- C$_{4}$H$_{4}$N$_{8}$ in #14, at 1.5 gigapascals: rVV10 computed minimum direct band gap 2.122 eV
- Pb$_{3}$In$_{2}$O$_{5}$Se in #123: WC (remark: doubtful: the gap is so narrow that the bands may be crossed or inverted) computed minimum direct band gap 0.805 eV
- Pb5TeSe4 in C2/m, at 3 GPa: DFT-LDA computed minimum direct band gap 0.181 eV
- cadmium gallium telluride (CdGa$_{2}$Te$_{4}$) in #111, lattice parameters set to MgGa$_{2}$Te$_{4}$ values: HSE06 hybrid DFT computed minimum direct band gap 1.398 eV, median optical transition energy E$_{med}$ 4.697 eV
- GaB$_{4}$AsSb$_{4}$ in #8: HSE06 hybrid DFT computed minimum direct band gap 0.725 eV
- CsRbAgP in #11: revM11 computed minimum direct band gap 5.927 eV
- vanadyl trifluoride (VOF$_{3}$) in #39: DD-RSH-CAM computed minimum direct band gap 6.740 eV
- ZnGeSe$_{3}$ in #148: HSE06 hybrid DFT computed minimum direct band gap 0.860 eV
- C$_{18}$Br$_{6}$ in #43, at 1.5 gigapascals: DD-RSH-CAM computed minimum direct band gap 2.277 eV
- C$_{3}$H$_{5}$N$_{9}$ in #2, (001)-plane biaxial strain: -1.5%: DFT-LDA computed minimum direct band gap 3.375 eV
- MgGaBSe2STe in P1: SG4 computed minimum direct band gap 2.002 eV
- KScHfTiO$_{6}$ in #216: GW (G₀W₀@PBE) computed minimum direct band gap 2.374 eV